DFT results

1. CsAuNpTe3 (Cmcm, #63), Mössbauer signal from 197Au nuclei: r2SCAN+rVV10 QS(Au) -0.57 mm/s, main component V_zz of the EFG tensor at Au -5.36 ×10²¹ V/m², quadrupole asymmetry parameter for gold 0.18
2. NaTa3O8 (Ibam), W on Ta's site, site 8j at 0.24 0.26 0: HSE06 trap level E_t − E_v (0/-) 4.00 eV, trap depth E_c − E_t (0/-) 0.23 eV
3. Ba6IrSe2Br3 (C2/m, #12): r2SCAN+rVV10 V/N 36.4 Å³/atom
4. YAgSn (P63mc, #186), neutral tin vacancy, in the tin-rich limit: r2SCAN (remark: ends as Ag on Sn's site beside a vacancy of Ag) ΔM_tot 0.0 μB
5. Ge8Te7Se (R3m), Se on Te's site, site 3a at 0 0 0.27, in the growth that favours it most: r2SCAN+rVV10 with HSE06 band edges defect formation energy ΔH_D,q (q = 0, E_F = E_V) 0.14 eV
6. BaIn2O4 (P21/c, #14): r2SCAN with spin–orbit coupling undoped conductivity σ divided by scattering time τ at 900 K 9e-05 ×10¹⁸ per Ω m s
7. CuCrGeS4 (Imma, #74): r2SCAN with spin–orbit coupling local orbital moment on Cr for spin quantisation along the a axis -0.016 μB, orbital moment per Cr atom (M ∥ c) -0.016 μB
8. PtCuAu2 (P4/mmm, #123), Mössbauer signal from 197Au nuclei: r2SCAN QS(Au) 1.19 mm/s, main component V_zz of the EFG tensor at Au 10.3 ×10²¹ V/m², quadrupole asymmetry parameter for gold 0.74